Simulation summary

crystal, symmetry, case, functional, remark, surface energy [J/m²]
TaWSi4, P4/mmm, "(110) surface, 11.4 Å film", r²SCAN+SOC, -, 2.4
orthorhombic Na₂PdSe₂(1 0 0) surface, "Cmc2₁, no. 36", 3.7 Å thick, LDA, doubtful: it includes the strain energy of another functional's geometry, 0.7
tetragonal Ti₂Ru(1 0 0) surface, "I4/mmm, no. 139", 7.6 Å thick, PET-OMat-S (machine-learned potential), -, 2.5
monoclinic Zr₂RhNi₆(0 0 1) surface, "C2/m, no. 12", 12.0 Å thick, SevenNet-l3i5 (machine-learned potential), -, 1.6
hexagonal MnNiSn(112̄0) surface, "P6₃/mmc, no. 194", 6.5 Å thick, r²SCAN+rVV10, -, 1.4
KHS, R3m, "(11-20) surface, 7.4 Å film", LDA, doubtful: it includes the strain energy of another functional's geometry, 0.3
orthorhombic strontium arsenide (Sr₃As₂), "Immm, no. 71", "(0 1 0) surface plane, 6.0 Å thick", LDA, -, 0.6
GdPt2Ge2, P4/nmm, "(100) surface, 8.5 Å film", PBEsol, -, 1.2
tetragonal Zr₃ZnIn₂(1 1 0) surface, "P4/mmm, no. 123", 4.4 Å thick, PBEsol, -, 1.5
Ga4SiO8, C2/m, "(110) surface, 8.5 Å film", r²SCAN+D4, -, 1.5
Ti4CuGa5, P4/m, "(110) surface, 17.5 Å film", PBEsol, -, 2.2
orthorhombic BaSr₂Zn₄(1 0 0) surface, "Immm, no. 71", 6.6 Å thick, r2SCAN, -, 0.6
Fe3Co2, P4/mmm, "(110) surface, 7.9 Å film", EAM (force field), -, 1.7
monoclinic Ru₂Co₃Ni₂(0 1 0) surface, "Cm, no. 8", 5.3 Å thick, HSE06, doubtful: it includes the strain energy of another functional's geometry, 1.9
cubic Sc₂Ir₆B(1 1 1) surface, "Fm3̄m, no. 225", 18.4 Å thick, LDA, doubtful: it includes the strain energy of another functional's geometry, 2.8
hexagonal ZrAuGa(112̄0) surface, "P6̄m2, no. 187", 4.3 Å thick, optB88-vdW, doubtful: it includes the strain energy of another functional's geometry, 1.5